Relaxed structures from a DFT study of these cases:
- MoO2Cl2 adsorbed on a full inhibitor layer of aniline (bound by aniline + OH* → C6H6N* + H2O; 4.6 per nm²) on hydroxylated monoclinic HfO2(-111), with 2.3 terminal OH and 2.3 bridging OH per nm²
- the reaction [C6H5N]H* + MoO2Cl2 → [C6H5N]MoOCl2(OH)* at a full inhibitor layer of aniline (bound by aniline + OH* → C6H6N* + H2O; 4.6 per nm²) on hydroxylated monoclinic HfO2(-111), with 2.3 terminal OH and 2.3 bridging OH per nm²
- the reaction MoO2Cl2 → MoO2Cl* + Cl* at a full inhibitor layer of aniline (bound by aniline + OH* → C6H6N* + H2O; 4.6 per nm²) on hydroxylated monoclinic HfO2(-111), with 2.3 terminal OH and 2.3 bridging OH per nm²
- MoO2Cl2 adsorbed on a full inhibitor layer of aniline (bound by aniline + OH* → C6H6N* + H2O; 4.6 per nm²), less one molecule per cell, on hydroxylated monoclinic HfO2(-111), with 2.3 terminal OH and 2.3 bridging OH per nm²
- the reaction MoO2Cl2 → MoO2Cl* + Cl* at a full inhibitor layer of aniline (bound by aniline + OH* → C6H6N* + H2O; 4.6 per nm²), less one molecule per cell, on hydroxylated monoclinic HfO2(-111), with 2.3 terminal OH and 2.3 bridging OH per nm²
- the reaction [C6H5N]H* + MoO2Cl2 → [C6H5N]MoOCl2(OH)* at a full inhibitor layer of aniline (bound by aniline + OH* → C6H6N* + H2O; 4.6 per nm²), less one molecule per cell, on hydroxylated monoclinic HfO2(-111), with 2.3 terminal OH and 2.3 bridging OH per nm²
- the reaction O-H* + MoO2Cl2 → O-MoO2Cl* + HCl at a full inhibitor layer of aniline (bound by aniline + OH* → C6H6N* + H2O; 4.6 per nm²), less one molecule per cell, on hydroxylated monoclinic HfO2(-111), with 2.3 terminal OH and 2.3 bridging OH per nm²

They can include metastable forms and reference structures, such as a clean host or a free molecule. Learned potentials proposed many of the starting structures, and made any amorphous part.

A slab (C30H37Hf36N5O73), relaxed in r2SCAN+rVV10 with the first 45 atoms held:
181
Lattice="11.8704 0 0 -4.9449 11.0328 0 0 0 30" pbc="T T F"
H 5.751 0.775 6.004
H 0.148 4.439 6
H 6.411 8.122 6.001
O 6.536 0.742 6.556
O 0.933 4.409 6.553
O 7.196 8.091 6.554
H 7.313 2.317 6.789
H 1.708 5.995 6.787
H -3.897 9.674 6.787
O 7.827 3.063 7.194
O 2.221 6.74 7.193
O -3.384 10.418 7.194
O 10.59 0.437 7.717
O 4.985 4.115 7.717
O -0.62 7.793 7.717
O 4.18 0.523 7.891
O -1.425 4.201 7.891
O 4.84 7.878 7.891
O 1.743 1.992 8.309
Hf 9.5 2.307 8.263
O 8.008 5.67 8.308
Hf 3.895 5.984 8.263
O 2.403 9.348 8.307
Hf -1.71 9.662 8.263
Hf 6.26 0.164 8.485
O 8.253 0.694 8.528
Hf 3.756 2.563 8.468
Hf 0.655 3.841 8.484
O 2.648 4.372 8.528
Hf -1.849 6.241 8.467
Hf 6.92 7.519 8.484
O -2.957 8.05 8.527
Hf 4.416 9.918 8.467
Hf 0.508 0.409 8.787
Hf 6.774 4.087 8.787
Hf 1.168 7.764 8.787
O 5.817 2.115 9.188
O 0.213 5.793 9.187
O 6.478 9.47 9.187
O -0.555 2.245 9.378
O 5.71 5.923 9.378
O 0.105 9.6 9.378
O 8.502 3.201 9.729
O 2.897 6.879 9.728
O -2.708 10.556 9.728
O 3.708 2.786 10.432
O -1.899 6.47 10.435
O 4.365 10.143 10.437
O 6.623 0.151 10.79
O 1.014 3.833 10.782
O 7.28 7.506 10.789
O 0.201 0.299 10.944
O 6.471 3.98 10.943
O 0.864 7.66 10.943
Hf 5.496 1.977 11.293
Hf -0.114 5.657 11.294
Hf 6.148 9.336 11.3
Hf -0.268 2.286 11.54
Hf 6.004 5.965 11.548
O 4.222 0.411 11.577
O -1.389 4.091 11.566
O 4.879 7.766 11.584
Hf 0.397 9.643 11.555
O 9.636 1.675 11.712
Hf 8.513 3.493 11.747
O 4.034 5.361 11.712
Hf 2.904 7.176 11.749
O -1.571 9.032 11.716
Hf -2.695 10.848 11.743
Hf 8.363 0.115 12.01
Hf 2.758 3.804 11.986
Hf -2.848 7.469 12.002
O 1.776 1.803 12.327
O 8.041 5.474 12.347
O 2.431 9.156 12.35
O 7.238 1.952 12.507
O 1.629 5.633 12.498
O -3.971 9.302 12.499
O 4.534 2.955 12.854
O -1.075 6.626 12.869
O 5.177 10.291 12.876
O -0.242 2.648 13.558
O 6.047 6.323 13.577
O 0.434 9.991 13.59
O 8.836 3.539 13.907
O 3.206 7.217 13.908
O -2.368 10.899 13.891
O 8.033 0 14.131
O 2.427 3.68 14.09
O -3.187 7.347 14.124
Hf 1.494 1.699 14.45
Hf 7.757 5.365 14.493
Hf 2.148 9.04 14.497
O 0.238 0.134 14.771
Hf 7.625 1.978 14.81
Hf 4.495 3.213 14.813
Hf 2.02 5.638 14.816
Hf -1.103 6.88 14.835
Hf -3.568 9.343 14.778
Hf 5.168 10.574 14.849
O 5.653 1.399 14.857
O 6.505 3.811 14.896
O 0.047 5.076 14.875
O 0.904 7.479 14.921
O 6.322 8.765 14.894
Hf -1.246 3.483 15.049
Hf 5.012 7.184 15.029
Hf -0.594 10.857 15.054
O 4.096 5.235 15.338
O -1.508 8.899 15.336
O 9.704 1.569 15.368
O 3.25 1.668 15.534
O -2.344 5.317 15.554
O 3.929 9.005 15.56
O 0.412 2.618 16.105
N 6.658 6.4 16.295
N 1.078 10.069 16.289
H 1.685 10.882 16.449
H 7.237 7.225 16.481
H 0.93 3.235 16.644
N 7.554 1.815 16.932
N 1.948 5.387 16.931
N -3.621 9.386 16.901
H 11.59 0.491 16.97
H 5.316 3.26 16.994
H -0.13 7.038 17.048
H 8.431 1.463 17.296
H 2.812 5.03 17.325
H -2.861 8.863 17.323
C 6.415 5.799 17.575
C 0.926 9.453 17.575
H 8.329 4.85 17.716
C -0.194 6.203 17.745
H 2.951 8.763 17.689
C 6.411 10.765 17.707
C 5.371 2.491 17.763
H 4.446 6.666 17.777
C 7.251 9.639 17.831
H -1.108 10.123 17.826
C 6.587 1.811 17.92
C 0.931 5.371 17.87
C 7.391 5.046 18.222
C 5.211 6.046 18.242
C 2 8.821 18.204
C -0.279 9.575 18.269
H 3.423 2.91 18.514
H -2.088 6.811 18.525
H 9.807 0.914 18.581
C -1.245 6.14 18.645
C 4.354 2.389 18.697
C 5.429 11.025 18.658
C 7.051 8.803 18.943
C 0.965 4.515 18.988
C 6.769 1.117 19.131
H 1.835 3.886 19.142
H 7.683 7.928 19.068
H 7.7 0.585 19.293
C 7.172 4.566 19.51
C 4.989 5.56 19.522
C 1.864 8.324 19.495
C -0.413 9.073 19.555
C -1.211 5.26 19.719
C 5.223 10.172 19.733
C 4.535 1.664 19.866
C -0.084 4.462 19.892
C 6.052 9.061 19.868
H 7.935 3.967 19.99
H 4.045 5.763 20.017
H 2.716 7.851 19.971
C 5.771 1.061 20.088
H -1.355 9.196 20.08
C 5.977 4.824 20.167
C 0.659 8.442 20.175
H -2.03 5.227 20.426
H 4.451 10.376 20.466
H 3.739 1.586 20.596
H -0.02 3.787 20.737
H 5.921 8.383 20.704
H 5.946 0.502 21
H 5.805 4.432 21.162
H 0.553 8.045 21.177

A slab (C30ClH36Hf36MoN5O75), relaxed in r2SCAN+rVV10 with the first 45 atoms held:
184
Lattice="11.8704 0 0 -4.9449 11.0328 0 0 0 32.5" pbc="T T F"
H 5.751 0.775 6.004
H 0.148 4.439 6
H 6.411 8.122 6.001
O 6.536 0.742 6.556
O 0.933 4.409 6.553
O 7.196 8.091 6.554
H 7.313 2.317 6.789
H 1.708 5.995 6.787
H -3.897 9.674 6.787
O 7.827 3.063 7.194
O 2.221 6.74 7.193
O -3.384 10.418 7.194
O 10.59 0.437 7.717
O 4.985 4.115 7.717
O -0.62 7.793 7.717
O 4.18 0.523 7.891
O -1.425 4.201 7.891
O 4.84 7.878 7.891
O 1.743 1.992 8.309
Hf 9.5 2.307 8.263
O 8.008 5.67 8.308
Hf 3.895 5.984 8.263
O 2.403 9.348 8.307
Hf -1.71 9.662 8.263
Hf 6.26 0.164 8.485
O 8.253 0.694 8.528
Hf 3.756 2.563 8.468
Hf 0.655 3.841 8.484
O 2.648 4.372 8.528
Hf -1.849 6.241 8.467
Hf 6.92 7.519 8.484
O -2.957 8.05 8.527
Hf 4.416 9.918 8.467
Hf 0.508 0.409 8.787
Hf 6.774 4.087 8.787
Hf 1.168 7.764 8.787
O 5.817 2.115 9.188
O 0.213 5.793 9.187
O 6.478 9.47 9.187
O -0.555 2.245 9.378
O 5.71 5.923 9.378
O 0.105 9.6 9.378
O 8.502 3.201 9.729
O 2.897 6.879 9.728
O -2.708 10.556 9.728
O 3.716 2.79 10.436
O -1.906 6.468 10.427
O 4.361 10.128 10.437
O 6.628 0.172 10.804
O 1.01 3.83 10.78
O 7.279 7.499 10.789
O 0.193 0.299 10.946
O 0.86 7.662 10.939
O 6.481 3.969 10.951
Hf 5.486 1.983 11.293
Hf -0.113 5.658 11.282
Hf 6.156 9.324 11.295
Hf 0.385 9.649 11.543
O 4.211 0.424 11.565
Hf -0.263 2.284 11.566
O -1.387 4.088 11.563
Hf 6.003 5.953 11.552
O 4.886 7.754 11.591
O 9.618 1.664 11.708
O 4.038 5.345 11.705
Hf 2.908 7.157 11.743
O -1.575 9.049 11.722
Hf 8.54 3.501 11.752
Hf -2.716 10.88 11.756
Hf 8.379 0.09 12
Hf 2.744 3.789 11.997
Hf -2.85 7.486 11.995
O 1.758 1.829 12.332
O 2.433 9.144 12.34
O 8.051 5.467 12.356
O 1.627 5.624 12.481
O -3.982 9.314 12.497
O 7.234 1.958 12.573
O -1.088 6.63 12.832
O 4.553 2.951 12.874
O 5.18 10.263 12.876
O -0.324 2.586 13.577
O 6.041 6.276 13.589
O 0.46 10.062 13.558
O 8.858 3.522 13.948
O 3.222 7.173 13.883
O -2.416 10.901 13.89
O 8.055 0 14.133
O 2.445 3.701 14.099
O -3.209 7.369 14.104
Hf 7.79 5.367 14.5
Hf 2.136 9.027 14.459
Hf 1.389 1.762 14.568
Hf 7.601 1.991 14.688
Hf 4.482 3.206 14.832
O 0.066 5.125 14.831
Hf 2.036 5.652 14.816
Hf -1.104 6.906 14.787
O 0.909 7.495 14.838
Hf -3.572 9.369 14.798
O 0.197 0.094 14.873
O 5.675 1.407 14.924
O 6.321 8.733 14.931
Hf 5.171 10.49 14.864
O 6.542 3.793 14.985
Hf 5.004 7.131 15.034
Hf -0.653 10.85 15.007
Hf -1.127 3.567 15.187
O -1.453 8.891 15.209
O 4.115 5.217 15.398
O 3.276 1.666 15.527
O -2.334 5.408 15.532
O 3.904 8.936 15.516
O 9.554 1.504 15.569
O 0.417 2.637 16.031
N 1.044 10.05 16.236
N 6.698 6.433 16.303
H 1.486 10.963 16.285
H 7.262 7.28 16.409
N 1.969 5.674 16.932
N -3.249 9.567 16.889
H 5.631 3.466 16.975
H -0.156 7.266 16.951
H -2.529 8.875 17.087
H 7.636 0.607 17.244
N 7.527 1.636 17.227
O 10.046 3.436 17.301
H 2.803 5.248 17.319
H 1.6 1.123 17.494
C 6.511 5.957 17.641
H 2.926 8.731 17.622
C 0.949 9.551 17.577
Cl 5.249 10.602 17.635
Mo 9.508 1.828 17.669
C -0.196 6.471 17.694
C 5.465 2.809 17.823
H 8.408 4.976 17.759
C 0.946 5.667 17.855
H 4.584 6.91 17.876
H -1.035 10.335 17.875
C -3.662 10.118 18.11
C 6.463 1.901 18.16
C 2.019 8.898 18.188
C 1.279 0.472 18.297
H 3.577 3.646 18.346
C 7.495 5.217 18.291
C -0.214 9.775 18.315
C 5.357 6.305 18.351
H -2.083 7.11 18.474
C 4.36 2.962 18.643
C -1.231 6.454 18.616
C 1.001 4.876 19.019
H 7.811 8.224 19.056
H 1.876 4.26 19.191
C -4.047 9.303 19.185
O 9.345 1.833 19.349
C 6.389 1.215 19.369
C 0.833 1.025 19.49
C 1.916 8.475 19.509
H 7.164 0.508 19.641
H 0.805 2.105 19.591
C 7.325 4.819 19.613
C -0.321 9.338 19.627
C -1.17 5.645 19.741
C 5.19 5.915 19.673
C 4.267 2.258 19.835
C -0.033 4.866 19.938
H 2.758 7.974 19.973
H 8.093 4.222 20.091
C 5.302 1.411 20.209
H 4.285 6.188 20.203
C 0.747 8.683 20.229
H -1.239 9.522 20.173
C 6.175 5.168 20.31
C 7.402 9.861 20.385
C 0.424 0.21 20.541
H 3.398 2.372 20.471
H -1.973 5.65 20.466
H 0.046 4.242 20.822
H 5.249 0.863 21.141
H 7.09 9.208 21.193
H 6.039 4.849 21.336
H 0.665 8.331 21.251
H 0.066 0.645 21.467

A slab (C30H37Hf36N5O73), relaxed in r2SCAN+rVV10 with the first 45 atoms held:
181
Lattice="11.8704 0 0 -4.9449 11.0328 0 0 0 30" pbc="T T F"
H 5.751 0.775 6.004
H 0.148 4.439 6
H 6.411 8.122 6.001
O 6.536 0.742 6.556
O 0.933 4.409 6.553
O 7.196 8.091 6.554
H 7.313 2.317 6.789
H 1.708 5.995 6.787
H -3.897 9.674 6.787
O 7.827 3.063 7.194
O 2.221 6.74 7.193
O -3.384 10.418 7.194
O 10.59 0.437 7.717
O 4.985 4.115 7.717
O -0.62 7.793 7.717
O 4.18 0.523 7.891
O -1.425 4.201 7.891
O 4.84 7.878 7.891
O 1.743 1.992 8.309
Hf 9.5 2.307 8.263
O 8.008 5.67 8.308
Hf 3.895 5.984 8.263
O 2.403 9.348 8.307
Hf -1.71 9.662 8.263
Hf 6.26 0.164 8.485
O 8.253 0.694 8.528
Hf 3.756 2.563 8.468
Hf 0.655 3.841 8.484
O 2.648 4.372 8.528
Hf -1.849 6.241 8.467
Hf 6.92 7.519 8.484
O -2.957 8.05 8.527
Hf 4.416 9.918 8.467
Hf 0.508 0.409 8.787
Hf 6.774 4.087 8.787
Hf 1.168 7.764 8.787
O 5.817 2.115 9.188
O 0.213 5.793 9.187
O 6.478 9.47 9.187
O -0.555 2.245 9.378
O 5.71 5.923 9.378
O 0.105 9.6 9.378
O 8.502 3.201 9.729
O 2.897 6.879 9.728
O -2.708 10.556 9.728
O 3.708 2.783 10.431
O -1.9 6.468 10.435
O 4.364 10.144 10.438
O 6.624 0.152 10.79
O 1.011 3.831 10.78
O 7.28 7.504 10.789
O 0.201 0.299 10.943
O 6.471 3.979 10.943
O 0.864 7.661 10.942
Hf 5.501 1.976 11.29
Hf -0.116 5.656 11.292
Hf 6.147 9.336 11.299
Hf -0.268 2.285 11.542
Hf 6.005 5.963 11.546
O 4.223 0.413 11.579
O -1.389 4.089 11.573
O 4.88 7.766 11.585
Hf 0.397 9.644 11.554
O 9.636 1.674 11.714
O 4.033 5.362 11.708
Hf 2.904 7.178 11.748
O -1.57 9.033 11.718
Hf -2.695 10.85 11.742
Hf 8.512 3.489 11.752
Hf 8.361 0.116 12.017
Hf 2.755 3.805 11.979
Hf -2.848 7.468 12.003
O 1.774 1.803 12.327
O 8.045 5.469 12.349
O 2.43 9.159 12.35
O 7.235 1.951 12.515
O 1.626 5.633 12.493
O -3.968 9.304 12.497
O 4.54 2.965 12.846
O -1.073 6.628 12.867
O 5.175 10.289 12.877
O -0.245 2.644 13.563
O 6.051 6.316 13.573
O 0.436 9.996 13.589
O 8.827 3.529 13.92
O 3.2 7.217 13.9
O -2.367 10.905 13.894
O 8.033 0.002 14.139
O 2.424 3.68 14.078
O -3.186 7.345 14.122
Hf 1.493 1.701 14.456
Hf 7.757 5.36 14.498
Hf 2.145 9.038 14.498
O 0.237 0.133 14.772
Hf 7.619 1.972 14.847
Hf 4.5 3.233 14.793
Hf 2.017 5.638 14.801
Hf -1.103 6.88 14.832
Hf -3.566 9.344 14.772
O 5.653 1.401 14.866
O 6.504 3.806 14.928
O 0.045 5.074 14.875
O 0.901 7.478 14.927
O 6.329 8.76 14.887
Hf 5.167 10.565 14.852
Hf 5.013 7.183 15.02
Hf -1.245 3.48 15.054
Hf -0.592 10.854 15.054
O 4.1 5.238 15.306
O -1.5 8.902 15.326
O 9.704 1.567 15.388
O 3.256 1.684 15.535
O 3.927 8.994 15.546
O -2.343 5.32 15.558
O 0.406 2.609 16.109
N 6.65 6.394 16.288
N 1.078 10.064 16.295
H 7.242 7.207 16.485
H 1.687 10.875 16.464
H 0.919 3.213 16.666
H 11.274 0.16 16.899
N 1.985 5.37 16.91
N -3.581 9.372 16.898
N 7.57 1.798 16.985
H 4.939 2.335 16.995
H -0.15 6.95 17.104
H 8.519 1.639 17.305
H 2.857 4.997 17.271
H -2.764 8.929 17.304
C 6.393 5.783 17.56
H 2.901 8.63 17.646
C 0.921 9.444 17.58
C 6.214 10.4 17.637
H 4.39 6.577 17.71
H 8.341 4.918 17.755
C -0.156 6.11 17.799
C 7.283 9.504 17.834
C 0.996 5.31 17.873
H -1.067 10.218 17.877
C 5.34 2.045 17.952
C 6.705 1.755 18.068
C 7.383 5.076 18.237
C 5.164 5.983 18.193
C 1.965 8.74 18.18
H 9.253 0.053 18.313
C -0.263 9.62 18.3
C 5.14 10.426 18.518
C -1.172 6 18.734
H -2.038 6.647 18.654
H 3.408 2.129 18.851
C 4.461 1.923 19.016
C 1.097 4.435 18.973
C 7.269 8.733 19.011
H 1.996 3.835 19.077
H 8.093 8.053 19.202
C 7.148 1.381 19.354
H 8.204 1.192 19.516
C 7.155 4.606 19.525
C 4.926 5.49 19.468
C 1.823 8.227 19.464
C -0.404 9.107 19.582
C 5.115 9.62 19.647
C -1.075 5.101 19.789
C 0.081 4.333 19.909
H 3.963 5.656 19.938
H 2.649 7.687 19.912
C 6.21 8.797 19.9
H 7.937 4.06 20.037
C 5.929 4.806 20.145
H -1.327 9.276 20.126
C 0.641 8.406 20.171
C 4.914 1.519 20.263
H 4.267 9.647 20.319
C 6.272 1.259 20.419
H -1.866 5.03 20.524
H 0.191 3.645 20.74
H 6.226 8.171 20.786
H 4.229 1.408 21.094
H 5.751 4.419 21.14
H 0.532 8 21.169
H 6.659 0.952 21.385

A slab (C30Cl2H37Hf36MoN5O75), relaxed in r2SCAN+rVV10 with the first 45 atoms held:
186
Lattice="11.8704 0 0 -4.9449 11.0328 0 0 0 32.5" pbc="T T F"
H 5.751 0.775 6.004
H 0.148 4.439 6
H 6.411 8.122 6.001
O 6.536 0.742 6.556
O 0.933 4.409 6.553
O 7.196 8.091 6.554
H 7.313 2.317 6.789
H 1.708 5.995 6.787
H -3.897 9.674 6.787
O 7.827 3.063 7.194
O 2.221 6.74 7.193
O -3.384 10.418 7.194
O 10.59 0.437 7.717
O 4.985 4.115 7.717
O -0.62 7.793 7.717
O 4.18 0.523 7.891
O -1.425 4.201 7.891
O 4.84 7.878 7.891
O 1.743 1.992 8.309
Hf 9.5 2.307 8.263
O 8.008 5.67 8.308
Hf 3.895 5.984 8.263
O 2.403 9.348 8.307
Hf -1.71 9.662 8.263
Hf 6.26 0.164 8.485
O 8.253 0.694 8.528
Hf 3.756 2.563 8.468
Hf 0.655 3.841 8.484
O 2.648 4.372 8.528
Hf -1.849 6.241 8.467
Hf 6.92 7.519 8.484
O -2.957 8.05 8.527
Hf 4.416 9.918 8.467
Hf 0.508 0.409 8.787
Hf 6.774 4.087 8.787
Hf 1.168 7.764 8.787
O 5.817 2.115 9.188
O 0.213 5.793 9.187
O 6.478 9.47 9.187
O -0.555 2.245 9.378
O 5.71 5.923 9.378
O 0.105 9.6 9.378
O 8.502 3.201 9.729
O 2.897 6.879 9.728
O -2.708 10.556 9.728
O 3.708 2.774 10.431
O -1.901 6.457 10.435
O 4.362 10.143 10.436
O 6.625 0.154 10.792
O 1.012 3.842 10.793
O 7.274 7.505 10.783
O 0.199 0.302 10.95
O 6.466 3.977 10.939
O 0.863 7.649 10.941
Hf 5.503 1.969 11.289
Hf -0.123 5.658 11.291
Hf 6.148 9.346 11.307
Hf 6.001 5.962 11.537
O 4.228 0.408 11.596
Hf -0.273 2.29 11.582
O -1.39 4.094 11.581
O 4.877 7.765 11.584
Hf 0.398 9.641 11.551
O 9.637 1.684 11.724
O 4.017 5.359 11.7
Hf 2.91 7.185 11.736
O -1.57 9.025 11.694
Hf -2.697 10.832 11.748
Hf 8.514 3.502 11.751
Hf 8.375 0.109 12.017
Hf 2.759 3.788 11.971
Hf -2.858 7.475 11.995
O 1.79 1.79 12.318
O 8.027 5.484 12.335
O 2.425 9.152 12.331
O 7.243 1.96 12.508
O 1.62 5.633 12.537
O -3.97 9.295 12.492
O 4.541 2.972 12.841
O -1.059 6.642 12.87
O 5.177 10.289 12.878
O -0.21 2.661 13.595
O 6.014 6.284 13.57
O 0.415 9.938 13.592
O 8.81 3.597 13.926
O 3.187 7.216 13.884
O -2.367 10.872 13.905
O 2.42 3.666 14.079
O -3.196 7.352 14.092
O 3.042 10.991 14.115
Hf 1.495 1.666 14.432
Hf 7.735 5.372 14.497
Hf 2.146 9.04 14.493
Hf 1.995 5.634 14.704
O 0.259 0.082 14.759
O 5.626 1.388 14.81
Hf 7.601 1.966 14.778
Hf 4.496 3.215 14.791
Hf -1.113 6.898 14.828
Hf -3.608 9.291 14.837
O 6.483 3.8 14.936
O 0.042 5.061 14.925
O 6.308 8.73 14.878
Hf 5.155 10.588 14.881
Hf 5.001 7.176 15.016
O 0.929 7.442 15.005
O 9.665 1.574 15.131
Hf -1.303 3.51 15.128
Hf -0.596 10.837 15.052
O 4.002 5.251 15.354
O -1.49 8.9 15.356
O 3.26 1.683 15.526
O -2.357 5.396 15.537
O 3.926 8.987 15.548
O 0.416 2.475 16.134
N 6.599 6.368 16.283
N 1.103 10.053 16.279
H 1.691 10.894 16.402
H 7.242 7.153 16.468
H 1.746 4.014 16.779
N 7.59 1.627 16.87
N -3.607 8.911 16.937
O 10.781 0.148 17.03
N 1.906 5.005 17.009
H 8.543 1.416 17.147
H 4.993 2.332 17.082
H -0.008 6.89 17.074
H -2.611 8.88 17.134
H 2.864 5.04 17.357
H 2.942 8.475 17.46
H 5.584 8.777 17.463
Mo -0.022 1.366 17.635
C 6.404 5.744 17.558
C 1.049 9.472 17.593
Cl 10.173 3.303 17.69
H 4.342 6.331 17.734
O 1.533 0.718 17.765
H 8.45 5.175 17.753
C -0.032 6.234 17.937
C 6.814 1.659 18.016
C 5.463 2.036 18.01
C 0.977 5.297 18.093
C 2.092 8.688 18.095
H -0.816 10.424 18.095
C 7.483 5.192 18.239
C 5.17 5.808 18.21
C 7.612 8.921 18.173
C 6.225 8.838 18.333
C -0.011 9.782 18.446
H -1.786 7.118 18.796
C -0.978 6.411 18.934
H 3.639 2.261 19.096
C 4.689 1.995 19.159
H -2.421 9.118 19.249
H 8.401 0.958 19.292
C 7.358 1.261 19.254
C 1.088 4.595 19.287
C -3.494 9.027 19.348
H 1.891 3.875 19.415
C 2.074 8.239 19.41
C 7.336 4.712 19.534
C 5.021 5.333 19.505
C 5.646 8.887 19.592
H 4.567 8.867 19.67
H 2.883 7.615 19.773
C -0.001 9.369 19.772
Cl -0.429 1.443 19.896
H 8.193 4.279 20.038
H 4.06 5.417 20.002
C -0.884 5.693 20.12
C 6.107 4.784 20.174
C 0.167 4.806 20.307
C 1.039 8.592 20.262
C 6.587 1.235 20.402
C 5.241 1.594 20.367
H -0.804 9.677 20.432
C 7.8 9.043 20.606
C 6.419 8.976 20.742
H -1.624 5.84 20.897
H 0.256 4.249 21.23
H 5.992 4.411 21.184
H 7.039 0.913 21.333
H 4.634 1.556 21.264
H 1.038 8.261 21.293
H -3.436 9.127 21.482
H 5.953 9.01 21.719

A slab (C30Cl2H37Hf36MoN5O75), relaxed in r2SCAN+rVV10 with the first 45 atoms held:
186
Lattice="11.8704 0 0 -4.9449 11.0328 0 0 0 32.5" pbc="T T F"
H 5.751 0.775 6.004
H 0.148 4.439 6
H 6.411 8.122 6.001
O 6.536 0.742 6.556
O 0.933 4.409 6.553
O 7.196 8.091 6.554
H 7.313 2.317 6.789
H 1.708 5.995 6.787
H -3.897 9.674 6.787
O 7.827 3.063 7.194
O 2.221 6.74 7.193
O -3.384 10.418 7.194
O 10.59 0.437 7.717
O 4.985 4.115 7.717
O -0.62 7.793 7.717
O 4.18 0.523 7.891
O -1.425 4.201 7.891
O 4.84 7.878 7.891
O 1.743 1.992 8.309
Hf 9.5 2.307 8.263
O 8.008 5.67 8.308
Hf 3.895 5.984 8.263
O 2.403 9.348 8.307
Hf -1.71 9.662 8.263
Hf 6.26 0.164 8.485
O 8.253 0.694 8.528
Hf 3.756 2.563 8.468
Hf 0.655 3.841 8.484
O 2.648 4.372 8.528
Hf -1.849 6.241 8.467
Hf 6.92 7.519 8.484
O -2.957 8.05 8.527
Hf 4.416 9.918 8.467
Hf 0.508 0.409 8.787
Hf 6.774 4.087 8.787
Hf 1.168 7.764 8.787
O 5.817 2.115 9.188
O 0.213 5.793 9.187
O 6.478 9.47 9.187
O -0.555 2.245 9.378
O 5.71 5.923 9.378
O 0.105 9.6 9.378
O 8.502 3.201 9.729
O 2.897 6.879 9.728
O -2.708 10.556 9.728
O 3.716 2.78 10.437
O -1.907 6.466 10.427
O 4.362 10.141 10.44
O 6.633 0.174 10.811
O 1.009 3.819 10.788
O 7.275 7.508 10.781
O 0.196 0.303 10.949
O 0.862 7.664 10.939
O 6.479 3.968 10.952
Hf 5.488 1.979 11.296
Hf -0.117 5.661 11.289
Hf 6.147 9.336 11.309
Hf 6.004 5.962 11.536
Hf 0.395 9.65 11.54
O 4.215 0.417 11.574
Hf -0.269 2.286 11.579
O -1.387 4.092 11.575
O 4.878 7.758 11.581
O 9.618 1.676 11.713
Hf 8.534 3.51 11.743
O 4.039 5.343 11.7
Hf 2.905 7.158 11.741
O -1.572 9.047 11.71
Hf -2.71 10.851 11.751
Hf 8.396 0.086 12.019
Hf 2.754 3.792 11.992
Hf -2.854 7.491 11.99
O 1.771 1.803 12.337
O 8.045 5.484 12.337
O 2.437 9.147 12.338
O 1.625 5.617 12.472
O -3.987 9.312 12.5
O 7.245 1.957 12.58
O -1.086 6.654 12.836
O 4.553 2.936 12.877
O 5.183 10.277 12.897
O -0.291 2.578 13.6
O 6.049 6.313 13.565
O 0.452 10.039 13.564
O 8.857 3.567 13.915
O 3.2 7.152 13.868
O -2.421 10.875 13.908
O 2.438 3.674 14.085
O -3.198 7.394 14.096
O 3.105 11.024 14.159
Hf 1.446 1.689 14.471
Hf 7.763 5.385 14.48
Hf 2.146 9.011 14.456
Hf 7.615 1.998 14.676
Hf 4.484 3.197 14.841
O 0.032 5.13 14.797
Hf 2.007 5.629 14.797
Hf -1.113 6.938 14.8
O 0.896 7.498 14.842
O 6.534 3.798 14.906
O 6.308 8.739 14.949
Hf -3.606 9.332 14.852
Hf 5.147 10.508 14.939
O 0.211 0.107 14.965
O 5.704 1.402 14.956
Hf 4.991 7.12 15.018
Hf -0.595 10.844 15.034
Hf -1.232 3.612 15.154
O -1.475 8.947 15.332
O 9.595 1.6 15.434
O 4.1 5.203 15.356
O 3.27 1.628 15.497
O -2.354 5.437 15.49
O 3.908 8.887 15.486
O 0.523 2.742 16.011
N 6.644 6.379 16.298
N 1.111 10.036 16.278
H 1.727 10.836 16.43
H 7.29 7.16 16.472
H 0.47 2.384 16.924
H 5.618 3.562 16.926
N 1.921 5.595 16.899
H -0.208 7.164 16.93
N -3.501 9.105 16.978
O 9.917 3.378 17.127
O 4.713 10.862 17.107
H -2.505 9.064 17.158
H 2.765 5.212 17.306
N 7.553 1.842 17.354
H 3.119 8.753 17.535
C 1.066 9.362 17.546
Mo 9.368 1.752 17.574
C 5.334 2.773 17.617
C 6.375 5.828 17.595
C -0.273 6.332 17.632
H 5.826 8.497 17.567
H 4.351 6.589 17.676
C 0.882 5.553 17.806
H 5.292 10.417 17.766
H 3.338 3.467 17.902
H 8.327 4.987 17.868
H -0.951 9.937 17.91
C 6.333 1.854 17.992
C 2.196 8.756 18.099
C 4.106 2.785 18.244
C 5.131 6.036 18.199
C -4.149 9.275 18.195
C 7.359 5.162 18.321
C -0.096 9.402 18.309
H -2.19 6.928 18.374
C 6.376 8.935 18.389
Cl -0.246 1.402 18.521
C -1.331 6.282 18.525
C 0.927 4.74 18.954
C 6.066 0.999 19.076
H 1.808 4.136 19.138
H -2.445 10.133 19.184
C 3.851 1.936 19.317
C -3.462 9.788 19.311
H 6.803 0.271 19.376
C 2.141 8.201 19.371
C 4.87 5.586 19.485
C 7.104 4.733 19.62
C -1.279 5.448 19.632
C -0.15 8.848 19.58
C 5.758 9.102 19.626
C 4.854 1.081 19.749
H 4.713 8.841 19.731
H 2.885 1.951 19.808
C -0.133 4.686 19.842
H 3.021 7.723 19.783
Cl 8.922 1.757 19.86
H 3.89 5.742 19.921
C 0.973 8.242 20.12
H -1.071 8.882 20.148
H 7.879 4.211 20.165
C 5.864 4.938 20.207
H -2.102 5.414 20.332
C -4.073 9.932 20.543
H 4.682 0.425 20.593
H -0.071 4.028 20.702
C 6.459 9.595 20.715
H 0.934 7.793 21.104
H 5.669 4.588 21.213
H -3.506 10.343 21.371
H 5.969 9.728 21.671
